Simulation summary

crystal	symmetry	case	functional	remark	result
orthorhombic HfO2	Pca21, orthorhombic	defect pair of an oxygen monovacancy and yttrium replacing hafnium, charge 0, spin 1/2, on the O site with 3 Hf at a mean 2.10 Å, about C1 symmetry, nucleus: Hf with 7 O at 2.04 to 2.26 Å, 3.51 Å from the atom with the most spin	DD-PBE0 on HSE06 geometries	the electron may be partly the host's own	∫(ρ↑ − ρ↓) dV over the atom's Voronoi cell 0.005 electrons
monoclinic ZrO2	-	defect pair of tantalum replacing zirconium and scandium replacing zirconium, charge +1, spin 1/2, about C1 symmetry, nucleus: Sc with 7 O at 2.06 to 2.27 Å, part of the defect, 2.14 Å from the atom with the most spin	r2SCAN on HSE06 geometries	-	∫(ρ↑ − ρ↓) dV over the atom's Voronoi cell -0.013 electrons
4H-SiC	P63mc	Ga on Si's site next to Mg on Si's site, 4H polytype, charge 0, spin 3/2, on the hexagonal site of Si and the quasi-cubic site of Si, about Cs symmetry, nucleus: Si with 4 C at 1.85 to 1.88 Å, 5.02 Å from the atom with the most spin, mean of 2 alike	PBEsol on HSE06 geometries	-	∫(ρ↑ − ρ↓) dV over the atom's Voronoi cell 0.008 electrons
HfZrO4	Pc	La on Zr's site next to Ti on Hf's site, polar orthorhombic phase, Hf and Zr in alternate (001) planes, charge 0, spin 1/2, about C1 symmetry, nucleus: La with 8 O at 2.31 to 2.82 Å, part of the defect, 4.44 Å from the atom with the most spin	r2SCAN on HSE06 geometries	a lower, rearranged state exists	∫(ρ↑ − ρ↓) dV over the atom's Voronoi cell 0.019 electrons
C	Fd-3m	N on C's site next to N on C's site, charge +1, spin 1/2, about D3d symmetry, nucleus: C with 4 C at 1.53 to 1.54 Å, 2.37 Å from the atom with the most spin, mean of 6 alike	r2SCAN on HSE06 geometries	-	∫(ρ↑ − ρ↓) dV over the atom's Voronoi cell 0.016 electrons
HfSiO4	I41/amd	Fe on Hf's site, charge 0, spin 3, about C1 symmetry, nucleus: Hf with 8 O at 2.07 to 2.29 Å, 3.83 Å from the atom with the most spin	PBEsol on HSE06 geometries	the ground state is unsure; not a gapped ground state in this method	∫(ρ↑ − ρ↓) dV over the atom's Voronoi cell -0.006 electrons
hexagonal La2O3	P-3m1	Co on La's site, charge -1, spin 3/2, about C3v symmetry, nucleus: Co with 4 O at 2.00 to 2.08 Å, part of the defect and with the most spin	r2SCAN on HSE06 geometries	-	∫(ρ↑ − ρ↓) dV over the atom's Voronoi cell 2.638 electrons
zincblende SiGe	-	palladium replacing silicon, an ordered alloy, charge -1, spin 1/2, about C1 symmetry, nucleus: Ge with 3 Si at 2.38 to 2.41 Å and 1 Pd at 2.42 Å, 2.42 Å from the atom with the most spin	r2SCAN on HSE06 geometries	not the lowest state that a search found; the ground state is unsure; sensitive to the k-mesh	∫(ρ↑ − ρ↓) dV over the atom's Voronoi cell 0.192 electrons
diamond cubic Si	Fd-3m	Au on Si's site next to interstitial Cr, charge +1, spin 1, about C3v symmetry, nucleus: Si with 4 Si at 2.34 to 2.35 Å, 4.82 Å from the atom with the most spin, mean of 3 alike	HSE	may be spin-contaminated	∫(ρ↑ − ρ↓) dV over the atom's Voronoi cell -0.016 electrons; l = 0 projected spin population in the atom's PAW sphere 0.001 electrons; p-orbital spin population in the atom's PAW sphere -0.011 electrons
GaN	-	defect pair of interstitial beryllium and manganese replacing gallium, charge +2, spin 2, about Cs symmetry, nucleus: Mn with 4 N at 1.93 to 2.21 Å, part of the defect and with the most spin	DD-PBE0 on HSE06 geometries	-	∫(ρ↑ − ρ↓) dV over the atom's Voronoi cell 3.826 electrons
zinc-blende GaP	F-43m	Cd on Ga's site next to a vacancy of P, charge +1, spin 1/2, about Cs symmetry, nucleus: Ga with 3 P at 2.32 Å, with the most spin, mean of 2 alike	r2SCAN on HSE06 geometries	this charge is never the stable one	∫(ρ↑ − ρ↓) dV over the atom's Voronoi cell 0.188 electrons
zircon (ZrSiO4)	-	defect pair of interstitial hydrogen and an oxygen monovacancy, charge 0, spin 1/2, about Cs symmetry, nucleus: Zr with 7 O at 2.14 to 2.29 Å, with the most spin	r2SCAN on HSE06 geometries	this charge is never the stable one	∫(ρ↑ − ρ↓) dV over the atom's Voronoi cell 0.432 electrons